Simulation summary

Formula; Space group; System; Method; Remark; Result
triclinic GaInZnSeS2Te; P1; -; PBEsol; -; formation energy -0.57 eV per atom
orthorhombic InRbSe; Cmcm; -; PBEsol; -; volume 32.9 Å³ per atom
Ti4IrZn; P4/mmm; -; PET-OMat-S (machine-learned potential); -; volume 15.9 Å³ per atom
tetragonal CZTS (Cu2ZnSnS4); I-4; uniaxially strained by +3% along [001]; r²SCAN+SOC; -; calculated smallest direct gap 0.446 eV
rhombohedral Al2In3P2As3; R3m; -; HSE06; -; calculated smallest direct gap 1.372 eV
Ag2InGaSe2Te2; C2; +3% biaxial strain in the (001) plane, other dimensions held; PBEsol; -; lowest optical phonon at the zone centre (negative if imaginary) 28.73 cm⁻¹
CaZn3SeTe3; R3m; -1.6% biaxial strain in the (0001) plane; rMGGAC; doubtful: the run may have ended in a false, metastable or unconverged electronic or spin state; calculated band gap 2.49 eV
Cd3S2Te; Cmc21; -; PBEsol; doubtful; static dielectric constant 10.7
monoclinic Nb2La5O12; C2/m; -; PBEsol; doubtful: a missing or small moment may come from starting with too little spin, or none; density of states within about 0.4 eV of the Fermi level 0.106 states/eV per atom
Zn2GeTe4; I-42m; -1.5% uniaxial strain along [100]; r2SCAN; -; volume 30.8 Å³ per atom
tetragonal ZnTaMg; P4/nmm; -; r²SCAN+SOC; -; calculated band gap 0.00 eV
orthorhombic CuYSe2; Pnma; -; PBEsol; without LO-TO splitting; highest zone-center phonon 251 cm⁻¹